Computed values

We ran r²SCAN shifted to the HSE06 gap on AcHS (P63/mmc) and found that its refractive index at 589 nm (across c) is 2.51 and its refractive index at 589 nm (along c) is 2.46.
When La3Pd2Sb4 (C2/m) is calculated with r²SCAN+rVV10, the reflectance (450 nm) is 44 %, the reflectance (550 nm) is 47 %, the reflectance (633 nm) is 47 % and the reflectance (650 nm) is 46 %.
When AlBaMgZn2 (I4mm) is calculated with DFT (r2SCAN), the nearest neighbours (Zn–Al) is 2.61 Å, the nearest neighbours (Mg–Zn) is 2.78 Å and the nearest neighbours (Ba–Zn) is 3.53 Å.
We ran r²SCAN+rVV10 on In2PuSe4Y (P2/m) and found that its electrons per atom (filled shells, Y 4d) is 1.8, its electrons per atom (filled shells, In 5s) is 1.9, its band centre from the valence band top (filled shells, In 5s) is -3.34 eV, its electrons per atom (filled shells, In 5p) is 1.0, its electrons per atom (filled shells, Pu 6d) is 2.1 and its electrons per atom (filled shells, Pu 5f) is 5.3.
When AgAsSe (P21) is calculated with DFT (r2SCAN), the reflectance (450 nm) is 42 %, the reflectance (550 nm) is 37 %, the reflectance (633 nm) is 37 % and the reflectance (650 nm) is 36 %.
When K3Tl5Br8 (R-3m) is calculated with hybrid DFT (HSE06), the theoretical least direct gap is 3.23 eV, the theoretical band gap with spin-orbit coupling is 2.69 eV and the theoretical least direct gap with spin-orbit coupling is 2.69 eV.
When PdScY2 (P4/mmm) is calculated with DFT (r2SCAN), the site moments (Y) is 0.16 μB and the site moments (Sc) is 0.80 μB.
We ran DFT (r2SCAN) on Au2InPd5 (I4/mmm) and found that its mean interband ε2 from 800 to 2500 nm is 54.
When C4H8N2O (P21/c) is calculated with r²SCAN+rVV10, the bulk modulus is 16 GPa.
We ran DFT (r2SCAN) on Ca6Sr (R-3) and found that its density is 1.74 g/cm³.
When Ba2MnTe3 (Cmcm) is calculated with DFT (r2SCAN), the mean field temperature is 116 K, the Curie Weiss temperature is -136 K, the magnon bandwidth is 13 meV, the fastest magnon speed is 9.2 km/s and the slowest magnon speed is 0.42 km/s.
We ran DFT (r2SCAN) on Bi2Ni2Sr (P21/m) and found that its mean Bader basin volume (Sr) is 19.5 Å³, its mean Bader basin volume (Ni) is 17.4 Å³ and its mean Bader basin volume (Bi) is 29.4 Å³.
When K3O8RbS2 (P-3m1) is calculated with hybrid DFT (HSE06), the theoretical least direct gap is 6.20 eV and the theoretical band gap with spin-orbit coupling is 6.19 eV.
We ran r²SCAN+rVV10 on Ga2MgSe2Te2 (P1) and found that its nearest neighbours (Ga–Se) is 2.43 Å, its nearest neighbours (Mg–Se) is 2.58 Å and its nearest neighbours (Ga–Te) is 2.61 Å.
We ran DFT (r2SCAN) on La2Au5Zn5 (Pmmm) and found that its mean Bader charge (La) is 1.60 e, its mean Bader charge (Au) is -0.80 e and its mean Bader charge (Zn) is 0.16 e.
When Au4Cu2Ga (I4/mmm) is calculated with DFT (r2SCAN), the interband ε2 (0.5 eV) is 49, the interband ε2 (0.75 eV) is 52, the interband ε2 (1 eV) is 46, the interband ε2 (1.25 eV) is 32, the interband ε2 (1.5 eV) is 15 and the interband ε2 (2 eV) is 11.
When La8PdAl2 (C2/m) is calculated with DFT (r2SCAN), the nearest neighbours (La–Pd) is 3.07 Å, the nearest neighbours (La–La) is 3.18 Å and the nearest neighbours (La–Al) is 3.23 Å.
When Cl6Fr2NaTl (Fm-3m) is calculated with r²SCAN+rVV10, the field gradient Vzz (Fr) is 0.00 ×10²¹ V/m², the field gradient Vzz (Na) is 0.00 ×10²¹ V/m², the field gradient Vzz (Tl) is 0.00 ×10²¹ V/m², the field gradient Vzz (Cl) is 13.6 ×10²¹ V/m², the field gradient's asymmetry (Cl) is 0.00 and the quadrupole coupling size (Cl) is 26.9 MHz.
We ran DFT (r2SCAN) on Ba8In2Sr (Imm2) and found that its energy of formation is -0.18 eV/atom.
When AuMg3Rh2Y3 (P-62m) is calculated with DFT (r2SCAN), the shear modulus is 29.0 GPa, the Young's modulus is 77.8 GPa, the Poisson ratio is 0.34, the density is 6.45 g/cm³, the hydrostatic bulk modulus is 82.7 GPa and the universal anisotropy index is 0.22.
When Cl2FLa2N (Ibam) is calculated with DFT (r2SCAN), the field gradient Vzz (La) is 12.4 ×10²¹ V/m², the field gradient's asymmetry (La) is 0.57, the quadrupole coupling size (La) is 61.7 MHz, the highest NQR line (La) is 12.8 MHz, the field gradient Vzz (N) is 0.66 ×10²¹ V/m² and the field gradient's asymmetry (N) is 0.94.
We ran hybrid DFT (HSE06) on Er5(BO3)2F9 (C2/c) (remark: 4f levels left out) and found that its theoretical band gap is 8.08 eV.
When Ba3Li2O6Pa (P-3m1) is calculated with DFT (r2SCAN), the states at the Fermi level per eV per atom of its element (Ba 5d) is 0.21, the states at the Fermi level per eV per atom of its element (Pa 6d) is 0.010, the states at the Fermi level per eV per atom of its element (Pa 5f) is 0.057 and the states at the Fermi level per eV per atom of its element (O 2p) is 0.016.
We ran DFT (r2SCAN) on Mg13Mn (C2/m) and found that its mean Bader charge (Mn) is -6.83 e.
We ran DFT (r2SCAN) on Ag4AuSn (Amm2) and found that its unscreened plasma energy of free electrons is 6.47 eV, its least unscreened plasma energy over polarisations is 5.73 eV, its plasmonic quality −ε1/ε2 at 633 nm is 1.5, its sunlight absorbed by an opaque piece is 22 %, its daylight through a 10 nm film is 32 % and its width of hyperbolic range is 0.00 eV.
When AgFeO7V2 (P-1) is calculated with r²SCAN+U, the mean spins with what they induce (Fe) is 5 μB.
We ran r²SCAN+rVV10 shifted to the HSE06 gap on PuTe2Tl (R-3m) and found that its refractive index at long wavelengths is 2.83, its electronic permittivity is 8.03, its refractive index at 589 nm is 3.39, its birefringence at long wavelengths is 0.144, its birefringence at 589 nm is 0.485 and its onset of direct absorption at 1 per μm is 2.06 eV.
When BiSc6Se5 (C2/m) is calculated with DFT (r2SCAN), the permittivity at 633 nm (ε1) is 1.4 and the permittivity at 633 nm (ε2) is 4.2.
We ran r²SCAN+rVV10 on PSe2Sn6Te3 (C2/m) and found that its colour CIELAB (L*) is 87, its colour CIELAB (a*) is 0.00, its colour CIELAB (b*) is 2 and its colour CIELAB (C*) is 2.
We ran DFT (r2SCAN) on LaNaO6Zr2 (Imm2) and found that its electron density of states mass is 1.8 m_e, its effective density of conduction states at 300 K is 6.3e+19 per cm³, its distance to the next conduction band is 0.03 eV, its hole mass is 3.0 m_e, its hole density of states mass is 4.3 m_e and its effective density of valence states at 300 K is 2.2e+20 per cm³.
We ran r²SCAN + SOC on Ba3CeTh2N6 (C2/m) and found that its valence spin splitting is 0.00 meV, its valence spin splitting coefficient α is 0.00 eV Å, its conduction spin splitting is 0.00 meV and its conduction spin splitting coefficient α is 0.00 eV Å.
When C13H12BrN3O4 (Cc) is calculated with r²SCAN+rVV10 shifted to the HSE06 gap, the refractive index at long wavelengths is 1.78, the electronic permittivity is 3.18, the refractive index at 589 nm is 1.84, the birefringence at long wavelengths is 0.279, the birefringence at 589 nm is 0.349 and the Abbe number is 16.